Relaxed structures from a DFT study of these cases:
- a Ga dangling bond (backed by two As and one O) with added Cl near the interface of Al2O3 on cation-terminated In0.5Ga0.5As(001)
- a Ga dangling bond (backed by two As and one O) near the interface of Al2O3 on cation-terminated In0.5Ga0.5As(001)

They can include metastable forms and reference structures, such as a clean host or a free molecule. Learned potentials proposed many of the starting structures, and made any amorphous part.

A periodic cell (Al58As48ClGa28HIn28O98), relaxed in HSE06:
262
Lattice="11.849 0 0 0 11.7451 0 0.4268 0.5867 31.418" pbc="T T T"
In 0.489 0.116 0.028
In 6.544 5.628 0.007
Ga 9.108 3.121 0.094
O 7.836 10.605 0.128
In 11.39 6.652 0.295
In 6.057 0.142 0.385
Ga 2.582 3.408 0.608
Ga 2.925 9.185 0.846
Ga 8.938 9.297 0.835
As 4.386 4.844 1.601
As 7.644 1.798 1.651
As 10.257 4.721 1.664
As 1.528 7.509 1.836
As 7.516 7.463 1.762
As 1.563 1.631 1.931
As 10.547 10.789 1.869
As 4.442 10.643 2.001
In 5.934 3.269 3.074
Ga 9.013 0.374 3.214
In 11.826 3.243 3.21
Ga 8.884 6.08 3.256
Ga 3.064 6.154 3.252
In 5.988 8.98 3.289
In 0.067 9.143 3.328
Ga 3.019 0.332 3.417
As 7.634 10.547 4.629
As 4.466 1.813 4.72
As 7.513 4.636 4.704
As 1.67 4.656 4.663
As 10.299 7.585 4.685
As 10.274 1.824 4.761
As 4.343 7.626 4.772
As 1.677 10.553 4.817
In 6.038 0.257 6.135
In 0.083 6.147 6.145
Ga 8.956 9.086 6.143
In 11.892 0.321 6.188
Ga 3.041 3.231 6.17
Ga 8.901 3.237 6.215
In 5.98 6.146 6.186
Ga 3.024 9.1 6.263
As 1.67 1.771 7.643
As 10.321 4.696 7.634
As 7.581 7.64 7.63
As 10.31 10.554 7.628
As 7.574 1.733 7.668
As 4.389 4.685 7.656
As 1.645 7.611 7.668
As 4.429 10.579 7.655
Ga 3.039 0.296 9.102
Ga 8.961 0.269 9.114
In 5.987 3.22 9.124
In 11.911 3.225 9.116
Ga 3.029 6.148 9.111
Ga 8.965 6.175 9.087
In 5.994 9.094 9.128
In 11.891 9.094 9.113
As 10.337 1.732 10.585
As 4.396 1.755 10.586
As 1.646 4.716 10.578
As 7.603 4.712 10.561
As 4.412 7.589 10.58
As 10.328 7.603 10.591
As 1.647 10.572 10.554
As 7.6 10.551 10.589
In 6.038 0.32 12.041
Ga 3.018 3.244 12.009
Ga 8.98 3.246 12.015
Ga 2.996 9.06 11.976
Ga 8.951 9.057 12.042
In 11.928 0.273 12.083
In 6.036 6.162 12.083
In 11.929 6.165 12.098
As 4.39 10.523 13.366
As 1.645 1.833 13.496
As 7.619 1.829 13.497
As 4.409 4.671 13.492
As 10.311 10.504 13.505
As 10.354 4.659 13.55
As 7.641 7.604 13.586
As 1.658 7.666 13.558
Ga 3.071 0.289 14.762
Ga 8.987 0.312 14.896
Ga 3.051 6.14 14.938
In 5.983 9.16 14.9
In 5.964 3.215 15.01
In 11.929 3.242 15.106
Ga 9.015 6.084 15.069
In 11.807 9.02 15.07
As 1.604 10.72 16.224
As 4.512 1.486 16.336
As 7.462 10.775 16.313
As 4.504 7.58 16.378
As 10.372 1.61 16.491
As 7.636 4.563 16.526
As 1.767 4.725 16.492
As 10.393 7.452 16.677
Ga 2.907 9.068 17.413
Ga 8.769 9.12 17.5
Ga 3.081 2.925 17.632
In 6.418 6.465 17.797
In 0.421 0.517 18.014
Ga 8.876 2.839 18.004
O 1.54 8.015 18.16
In 6.106 0.404 18.281
In 0.504 6.207 18.308
O 7.387 8.176 18.388
O 1.633 2.138 18.581
O 7.868 1.502 18.922
O 4.354 3.344 18.941
H 9.644 3.737 19.014
O 2.852 10.025 19.092
O 8.782 10.165 19.121
O 3.403 6.031 19.514
O 4.372 0.71 19.591
Al 1.391 8.997 19.597
O 5.763 10.267 19.677
O 0.753 4.634 19.757
Al 4.606 4.846 19.79
O 6.093 5.842 19.782
Al 7.251 9.307 19.76
O 11.547 9.35 19.85
O 11.68 11.775 19.934
Al 1.187 2.969 20.071
Al 10.229 10.643 20.13
Al 4.078 10.799 20.146
O 11.823 6.963 20.459
Al 4.416 2.257 20.57
Al 8.061 1.478 20.743
O 11.507 2.506 20.817
O 6.32 2.208 20.891
Al 3.138 6.822 20.997
O 2.307 8.329 20.952
O 9.62 0.489 21.112
O 2.639 2.942 21.083
Al 0.499 5.52 21.241
O 7.236 8.211 21.189
Al 11.052 8.343 21.336
O 4.8 4.024 21.367
Al 6.239 6.716 21.353
O 9.632 9.532 21.403
O 8.617 3.098 21.488
Al 11.466 0.847 21.626
O 3.233 10.63 21.798
Al 10.342 3.285 21.94
Al 6.757 3.687 21.898
O 7.397 11.933 21.908
O 2.161 5.669 21.984
O 4.595 6.94 21.978
O 4.356 1.204 22.157
O 11.008 4.91 22.227
O 6.981 5.436 22.337
O 1.292 0.928 22.377
Al 3.106 4.089 22.43
O 9.946 7.387 22.468
Al 8.541 8.545 22.484
O 0.382 9.043 22.523
Al 2.197 9.258 22.471
Al 6.038 1.099 22.589
Al 9.026 11.489 22.8
Al 2.921 12.124 22.804
O 10.91 11.431 23.014
O 11.054 2.317 23.246
O 6.581 2.696 23.345
Al 10.335 6.027 23.488
O 1.649 3.747 23.603
O 2.922 8.102 23.628
O 4.196 4.774 23.67
O 8.591 9.952 23.655
Al 1.089 2.057 23.786
Al 3.841 6.567 23.791
O 7.649 7.67 23.818
Al 11.844 10.213 23.812
O 8.89 1.156 23.95
Al 7.354 5.966 24.019
O 1.823 10.32 24.067
O 9.009 5.157 24.228
O 6.226 0.456 24.34
O 2.839 1.289 24.345
O 11.799 6.348 24.449
Al 7.382 1.771 24.588
Al 1.235 5.099 24.733
O 5.299 6.796 24.747
Al 10.356 1.681 24.902
Al 8.215 8.923 25.082
Al 2.435 8.973 25.093
O 12.131 1.452 25.227
Al 5.073 4.705 25.221
O 6.846 4.793 25.233
O 11.058 9.542 25.233
O 2.678 5.933 25.253
O 6.393 9.521 25.373
O 9.512 7.545 25.547
Al 8.581 4.137 25.712
Al 11.441 7.757 25.706
O 10.283 3.358 25.792
Al 6.119 11.209 25.8
Al 3.745 1.471 25.873
O 4.639 3.066 25.905
Al 5.425 8.149 25.897
O 7.875 2.515 26.054
O 1.281 8.302 26.209
O 3.758 8.751 26.212
O 9.793 0.494 26.274
O 1.084 4.3 26.315
O 4.609 11.771 26.471
O 8.63 9.685 26.674
Al 10.321 10.499 26.687
Al 0.779 1.046 26.832
O 4.567 5.363 26.907
Al 2.664 5.094 27.031
O 2.433 1.48 27.104
Al 11.47 3.666 27.097
O 11.171 6.566 27.067
Al 9.408 6.65 27.06
O 6.596 7.471 27.089
O 12.13 11.173 27.051
O 6.994 12.019 27.152
O 8.76 5.039 27.256
Al 8.492 1.264 27.356
Al 2.631 8.088 27.588
Al 4.902 3.648 27.682
O 11.596 2.07 27.868
O 1.953 6.446 27.986
Al 7.651 8.846 28.014
Al 5.626 6.32 28.125
O 3.168 3.796 28.22
O 10.847 9.458 28.208
O 4.95 2.028 28.28
Al 5.455 12.052 28.288
O 6.303 4.597 28.449
O 4.192 7.555 28.399
O 6.068 9.707 28.427
O 8.838 2.66 28.525
Al 12.144 6.211 28.463
O 8.884 7.47 28.462
Al 0.39 10.418 28.607
Al 3.148 1.925 28.732
Al 8.039 4.207 28.714
O 11.82 4.491 28.7
O 1.982 9.522 28.68
O 9.256 12.056 28.822
O 3.762 11.874 29.099
Al 10.582 1.42 29.213
Al 10.002 8.486 29.449
Al 5.212 8.557 29.419
O 8.45 9.514 29.497
O 11.462 7.193 29.693
Al 3.057 10.469 29.741
O 11.77 11.773 29.707
O 6.189 7.095 29.751
Al 8.085 11.169 29.787
O 6.537 12.033 29.781
O 1.782 2.105 29.908
Al 0.715 3.515 30.019
O 8.333 4.739 30.435
O 10.929 2.68 30.562
O 4.194 9.369 30.577
Cl 4.739 2.791 31.031
O 1.559 4.614 31.092
O 10.421 8.808 31.181
O 2.173 10.801 31.223

A periodic cell (Al58As48ClGa28HIn28O98, charge -2), relaxed in HSE06:
262
Lattice="11.849 0 0 0 11.7451 0 0.4268 0.5867 31.418" pbc="T T T"
In 0.458 0.109 0.023
Ga 9.181 3.096 0.054
O 7.865 10.637 0.114
In 11.332 6.655 0.349
In 6.077 0.157 0.373
Ga 2.512 3.515 0.7
Ga 2.916 9.18 0.876
Ga 8.882 9.286 0.915
As 7.612 1.875 1.631
As 4.153 5.094 1.633
As 10.171 4.747 1.704
As 7.352 7.591 1.781
As 1.492 1.667 1.933
As 1.429 7.584 1.898
As 10.488 10.845 1.87
As 4.415 10.697 2.005
In 5.854 3.491 2.871
Ga 8.932 0.425 3.204
In 11.767 3.296 3.223
Ga 8.752 6.219 3.219
Ga 2.988 0.414 3.402
Ga 2.845 6.145 3.355
In 5.977 9.085 3.362
In 11.849 9.243 3.351
As 4.442 1.956 4.652
As 7.436 4.705 4.671
As 10.224 7.671 4.702
As 7.566 10.67 4.724
As 10.203 1.874 4.767
As 1.505 4.692 4.809
As 4.243 7.695 4.768
As 1.647 10.631 4.832
In 5.948 0.405 6.133
In 5.899 6.216 6.143
In 11.839 0.387 6.176
Ga 2.995 3.275 6.171
Ga 8.819 3.307 6.186
In 11.802 6.24 6.207
Ga 8.892 9.163 6.159
Ga 2.979 9.158 6.271
As 7.515 7.685 7.636
As 1.624 1.818 7.663
As 7.518 1.817 7.697
As 4.341 4.748 7.664
As 10.219 4.752 7.672
As 1.587 7.677 7.697
As 10.268 10.621 7.651
As 4.377 10.663 7.663
Ga 2.987 0.348 9.114
Ga 8.914 0.337 9.11
In 5.937 3.302 9.136
In 11.859 3.289 9.099
Ga 2.979 6.205 9.108
Ga 8.881 6.23 9.108
In 5.946 9.163 9.107
In 11.845 9.161 9.128
As 4.356 1.812 10.599
As 10.3 1.791 10.596
As 1.603 4.763 10.586
As 7.55 4.766 10.611
As 4.373 7.649 10.583
As 10.28 7.656 10.603
As 1.608 10.622 10.587
As 7.562 10.6 10.595
In 6.003 0.371 12.034
Ga 2.978 3.293 12.011
Ga 8.947 3.294 12.026
Ga 2.963 9.104 11.982
Ga 8.912 9.109 12.047
In 11.886 0.328 12.087
In 5.986 6.229 12.096
In 11.889 6.215 12.091
As 4.366 10.564 13.374
As 1.618 1.873 13.509
As 7.596 1.863 13.509
As 4.373 4.717 13.503
As 10.28 10.547 13.521
As 10.331 4.702 13.565
As 7.616 7.647 13.604
As 1.63 7.699 13.568
Ga 3.047 0.326 14.764
Ga 8.966 0.355 14.91
Ga 3.022 6.176 14.947
In 5.961 9.205 14.903
In 5.939 3.255 15.001
In 11.912 3.284 15.11
Ga 8.992 6.121 15.077
In 11.783 9.055 15.068
As 1.589 10.745 16.231
As 4.51 1.509 16.33
As 7.458 10.794 16.33
As 4.492 7.612 16.38
As 10.368 1.645 16.504
As 7.617 4.587 16.53
As 1.759 4.748 16.508
As 10.388 7.474 16.685
Ga 2.896 9.093 17.412
Ga 8.769 9.135 17.507
Ga 3.085 2.941 17.629
In 6.402 6.49 17.796
In 0.413 0.535 18.023
Ga 8.871 2.872 18.008
O 1.547 8.025 18.17
In 6.115 0.421 18.275
In 0.502 6.22 18.323
O 7.388 8.19 18.394
O 1.647 2.142 18.582
O 7.893 1.507 18.917
O 4.367 3.342 18.939
H 9.622 3.785 19.021
O 2.858 10.034 19.102
O 8.798 10.164 19.136
O 3.425 6.025 19.522
O 4.384 0.704 19.58
Al 1.411 9 19.611
O 5.771 10.256 19.695
O 0.779 4.631 19.763
Al 4.628 4.839 19.794
O 6.109 5.841 19.779
Al 7.263 9.31 19.776
O 11.564 9.341 19.866
O 11.706 11.766 19.943
Al 1.207 2.966 20.074
Al 10.253 10.638 20.142
Al 4.096 10.794 20.152
O 11.842 6.952 20.465
Al 4.434 2.248 20.566
Al 8.089 1.458 20.737
O 11.523 2.497 20.801
O 6.342 2.186 20.876
Al 3.164 6.811 21.009
O 2.33 8.317 20.957
O 9.646 0.474 21.114
O 2.662 2.933 21.084
Al 0.525 5.51 21.25
O 7.26 8.197 21.19
Al 11.074 8.335 21.347
O 4.827 4.005 21.363
Al 6.262 6.702 21.357
O 9.649 9.526 21.416
O 8.641 3.078 21.481
Al 11.487 0.849 21.651
O 3.261 10.606 21.805
Al 10.366 3.274 21.938
Al 6.777 3.66 21.893
O 7.417 11.893 21.875
O 2.186 5.654 21.988
O 4.622 6.925 21.984
O 4.38 1.176 22.137
O 11.037 4.894 22.232
O 7.003 5.409 22.321
O 1.329 0.907 22.37
Al 3.129 4.074 22.438
O 9.974 7.37 22.466
Al 8.562 8.519 22.491
O 0.408 9.023 22.531
Al 2.222 9.237 22.485
Al 6.063 1.059 22.569
Al 9.05 11.442 22.789
Al 2.953 12.101 22.807
O 10.936 11.395 23.015
O 11.089 2.26 23.207
O 6.604 2.651 23.326
Al 10.365 6.018 23.503
O 1.673 3.724 23.601
O 2.944 8.076 23.634
O 4.225 4.748 23.672
O 8.604 9.917 23.662
Al 1.139 2.026 23.791
Al 3.861 6.54 23.818
O 7.673 7.628 23.806
Al 11.87 10.187 23.831
O 8.912 1.123 23.913
Al 7.385 5.925 24.006
O 1.852 10.298 24.072
O 9.037 5.104 24.173
O 2.879 1.278 24.336
O 6.251 12.148 24.305
O 11.84 6.315 24.45
Al 7.402 1.719 24.568
Al 1.271 5.068 24.752
O 5.323 6.761 24.761
Al 10.394 1.615 24.874
Al 8.229 8.873 25.091
Al 2.465 8.951 25.106
O 12.17 1.376 25.2
Al 5.107 4.683 25.236
O 6.882 4.745 25.201
O 11.085 9.494 25.236
O 2.716 5.902 25.264
O 6.407 9.469 25.355
O 9.553 7.48 25.515
O 10.341 3.3 25.727
Al 8.635 4.077 25.652
Al 11.482 7.72 25.72
Al 6.125 11.157 25.771
Al 3.78 1.448 25.884
O 4.686 3.032 25.897
Al 5.444 8.108 25.932
O 7.918 2.464 26.017
O 1.314 8.268 26.21
O 3.784 8.727 26.215
O 9.823 12.158 26.213
O 1.123 4.254 26.314
O 4.619 11.723 26.432
O 8.65 9.621 26.675
Al 10.341 10.439 26.708
Al 0.815 0.99 26.823
O 4.621 5.323 26.927
O 12.158 11.118 27.047
O 2.465 1.446 27.097
Al 11.493 3.62 27.083
Al 2.704 5.057 27.066
O 11.214 6.549 27.081
Al 9.45 6.613 27.053
O 6.65 7.42 27.064
O 7.01 11.966 27.102
O 8.851 4.979 27.169
Al 8.535 1.157 27.299
Al 2.661 8.052 27.611
Al 4.969 3.6 27.691
O 11.628 2.018 27.825
O 1.968 6.409 27.998
Al 7.655 8.782 28.036
O 3.226 3.752 28.215
Al 5.714 6.272 28.151
O 10.862 9.415 28.222
O 4.982 1.966 28.259
Al 5.481 11.981 28.285
O 8.984 2.538 28.401
O 6.422 4.51 28.392
O 8.917 7.434 28.444
O 4.223 7.519 28.384
O 6.058 9.659 28.417
Al 12.157 6.176 28.507
Al 8.187 4.096 28.611
Al 0.406 10.381 28.62
Al 3.184 1.887 28.744
O 11.844 4.444 28.678
O 2.001 9.485 28.685
O 9.286 11.95 28.76
O 3.79 11.822 29.084
Al 10.568 1.394 29.16
Al 5.238 8.489 29.456
Al 9.999 8.452 29.479
O 8.441 9.469 29.501
O 6.247 7.053 29.719
O 11.478 7.183 29.722
O 11.776 11.742 29.684
Al 3.076 10.431 29.756
Al 8.114 11.131 29.79
O 6.571 12.008 29.757
O 1.801 2.065 29.882
Al 0.728 3.464 30.014
O 8.747 4.618 30.165
O 10.987 2.587 30.55
O 4.196 9.323 30.597
Cl 4.672 2.843 31.062
O 1.506 4.604 31.075
O 10.371 8.796 31.218
O 2.18 10.801 31.217
In 7.096 5.904 31.405

A periodic cell (Al58As48ClGa28HIn28O98, charge -1, net moment 1 μB), relaxed in HSE06:
262
Lattice="11.849 0 0 0 11.7451 0 0.4268 0.5867 31.418" pbc="T T T"
In 0.468 0.115 0.019
Ga 9.146 3.108 0.075
O 7.853 10.626 0.118
In 11.36 6.654 0.325
In 6.07 0.154 0.377
Ga 2.545 3.464 0.659
Ga 2.915 9.186 0.861
Ga 8.914 9.298 0.878
As 7.62 1.845 1.646
As 4.264 4.972 1.618
As 10.211 4.736 1.687
As 7.44 7.544 1.783
As 1.52 1.649 1.93
As 1.475 7.549 1.87
As 10.515 10.826 1.873
As 4.424 10.676 1.998
In 5.87 3.375 2.989
Ga 8.967 0.408 3.213
In 11.794 3.271 3.218
Ga 8.816 6.153 3.243
Ga 2.954 6.151 3.307
In 5.972 9.04 3.328
In 11.876 9.195 3.34
Ga 2.995 0.373 3.407
As 4.444 1.879 4.693
As 1.583 4.678 4.739
As 7.469 4.671 4.688
As 10.259 7.629 4.698
As 7.595 10.611 4.677
As 10.236 1.854 4.768
As 4.29 7.663 4.774
As 1.658 10.592 4.826
In 5.991 0.332 6.139
In 11.863 0.356 6.183
Ga 3.011 3.255 6.174
Ga 8.855 3.276 6.203
In 5.938 6.184 6.167
In 11.864 6.194 6.18
Ga 8.92 9.127 6.152
Ga 2.998 9.131 6.269
As 7.545 7.666 7.635
As 10.286 10.589 7.641
As 1.643 1.796 7.656
As 7.543 1.778 7.685
As 4.362 4.718 7.661
As 10.265 4.726 7.656
As 1.613 7.646 7.685
As 4.399 10.623 7.662
Ga 3.01 0.324 9.11
Ga 8.935 0.305 9.113
In 5.959 3.264 9.132
In 11.881 3.259 9.11
Ga 3.001 6.179 9.111
Ga 8.92 6.205 9.1
In 5.967 9.131 9.12
In 11.865 9.13 9.121
As 4.374 1.785 10.594
As 10.316 1.762 10.592
As 1.622 4.741 10.583
As 7.574 4.742 10.587
As 4.39 7.62 10.583
As 10.302 7.632 10.598
As 1.625 10.598 10.572
As 7.579 10.578 10.593
In 6.019 0.347 12.038
Ga 2.996 3.271 12.011
Ga 8.962 3.272 12.021
Ga 2.978 9.083 11.979
Ga 8.93 9.086 12.045
In 11.905 0.302 12.086
In 6.009 6.197 12.09
In 11.907 6.192 12.095
As 4.377 10.545 13.37
As 7.606 1.848 13.504
As 1.63 1.855 13.503
As 4.389 4.696 13.498
As 10.294 10.528 13.514
As 10.341 4.682 13.558
As 7.627 7.628 13.595
As 1.643 7.685 13.564
Ga 3.058 0.309 14.762
Ga 8.975 0.336 14.904
Ga 3.035 6.16 14.943
In 5.971 9.185 14.902
In 5.95 3.237 15.006
In 11.918 3.264 15.108
Ga 9.003 6.104 15.072
In 11.794 9.04 15.069
As 1.596 10.733 16.227
As 4.512 1.497 16.332
As 7.461 10.784 16.322
As 4.499 7.597 16.379
As 10.371 1.629 16.499
As 7.626 4.576 16.526
As 1.763 4.737 16.499
As 10.391 7.464 16.68
Ga 2.901 9.082 17.412
Ga 8.77 9.127 17.503
Ga 3.083 2.932 17.629
In 6.41 6.478 17.796
In 0.417 0.525 18.02
Ga 8.872 2.858 18.005
O 1.543 8.021 18.164
In 6.112 0.41 18.277
In 0.505 6.214 18.316
O 7.387 8.183 18.39
O 1.641 2.139 18.58
O 7.882 1.504 18.918
O 4.361 3.343 18.939
H 9.628 3.768 19.015
O 2.855 10.03 19.096
O 8.791 10.163 19.128
O 3.417 6.029 19.517
O 4.38 0.706 19.585
Al 1.402 8.999 19.604
O 5.768 10.26 19.686
O 0.771 4.632 19.758
Al 4.619 4.842 19.791
O 6.103 5.841 19.78
Al 7.258 9.308 19.767
O 11.556 9.344 19.858
O 11.694 11.77 19.939
Al 1.199 2.966 20.071
Al 10.242 10.64 20.136
Al 4.088 10.796 20.148
O 11.834 6.957 20.461
Al 4.426 2.252 20.566
Al 8.077 1.467 20.738
O 11.516 2.501 20.805
O 6.333 2.197 20.883
Al 3.154 6.817 21.002
O 2.319 8.322 20.954
O 9.634 0.481 21.112
O 2.652 2.937 21.083
Al 0.516 5.515 21.243
O 7.25 8.204 21.189
Al 11.064 8.338 21.341
O 4.815 4.014 21.364
Al 6.252 6.708 21.354
O 9.642 9.529 21.41
O 8.63 3.087 21.482
Al 11.478 0.849 21.639
O 3.249 10.617 21.801
Al 10.356 3.279 21.936
Al 6.769 3.673 21.894
O 7.408 11.912 21.89
O 2.176 5.661 21.985
O 4.611 6.933 21.981
O 4.369 1.189 22.145
O 11.025 4.9 22.227
O 6.994 5.422 22.328
O 1.313 0.917 22.371
Al 3.12 4.081 22.433
O 9.961 7.378 22.466
Al 8.553 8.532 22.488
O 0.396 9.032 22.526
Al 2.211 9.247 22.478
Al 6.052 1.078 22.577
Al 9.039 11.465 22.794
Al 2.939 12.112 22.803
O 10.924 11.412 23.015
O 11.075 2.285 23.221
O 6.595 2.673 23.334
Al 10.353 6.02 23.491
O 1.663 3.735 23.602
O 2.935 8.089 23.631
O 4.214 4.761 23.67
O 8.598 9.934 23.659
Al 1.117 2.041 23.787
Al 3.854 6.553 23.804
O 7.663 7.648 23.812
Al 11.858 10.199 23.821
O 8.902 1.141 23.928
Al 7.372 5.944 24.011
O 1.838 10.308 24.069
O 9.026 5.129 24.197
O 2.861 1.283 24.338
O 6.24 12.174 24.321
O 11.82 6.331 24.448
Al 7.393 1.745 24.576
Al 1.254 5.083 24.742
O 5.312 6.778 24.755
Al 10.379 1.645 24.883
Al 8.224 8.897 25.087
Al 2.452 8.962 25.1
O 12.153 1.412 25.21
Al 5.092 4.694 25.228
O 6.867 4.769 25.216
O 11.073 9.516 25.234
O 2.698 5.916 25.258
O 6.401 9.493 25.366
O 9.533 7.511 25.532
Al 8.613 4.105 25.678
Al 11.463 7.738 25.712
O 10.315 3.327 25.753
Al 6.121 11.182 25.783
Al 3.763 1.46 25.877
O 4.664 3.048 25.9
Al 5.435 8.127 25.917
O 7.898 2.488 26.035
O 1.299 8.284 26.209
O 3.772 8.739 26.215
O 9.81 12.195 26.237
O 1.104 4.277 26.314
O 4.614 11.746 26.45
O 8.642 9.652 26.675
Al 10.333 10.467 26.698
Al 0.797 1.018 26.826
O 4.596 5.343 26.917
Al 2.685 5.076 27.047
O 12.144 11.145 27.049
O 2.449 1.463 27.099
Al 11.481 3.644 27.087
Al 9.431 6.631 27.057
O 11.195 6.559 27.074
O 6.625 7.444 27.079
O 7.001 11.991 27.124
O 8.815 5.004 27.21
Al 8.517 1.202 27.319
Al 2.647 8.07 27.601
Al 4.937 3.623 27.684
O 11.613 2.045 27.843
O 1.961 6.428 27.993
Al 7.655 8.813 28.024
Al 5.673 6.292 28.139
O 3.199 3.774 28.215
O 10.855 9.436 28.217
O 4.967 1.998 28.27
Al 5.467 12.018 28.285
O 6.37 4.548 28.411
O 4.21 7.534 28.392
O 6.065 9.678 28.424
O 8.936 2.591 28.454
Al 12.151 6.194 28.486
O 8.902 7.449 28.454
Al 0.396 10.404 28.616
Al 3.165 1.908 28.736
Al 8.122 4.14 28.655
O 11.828 4.468 28.688
O 1.991 9.504 28.682
O 9.269 11.995 28.783
O 3.777 11.848 29.091
Al 10.56 1.419 29.178
Al 5.224 8.521 29.439
Al 10.002 8.469 29.466
O 8.444 9.488 29.501
O 6.215 7.069 29.74
O 11.468 7.186 29.71
Al 3.066 10.45 29.748
O 11.766 11.763 29.694
Al 8.099 11.148 29.786
O 6.555 12.022 29.767
O 1.792 2.087 29.893
Al 0.72 3.49 30.016
O 8.535 4.659 30.292
O 10.955 2.637 30.554
O 4.192 9.345 30.587
Cl 4.706 2.825 31.049
O 1.528 4.609 31.084
O 10.396 8.805 31.201
O 2.172 10.803 31.217
In 7.051 6.096 31.412
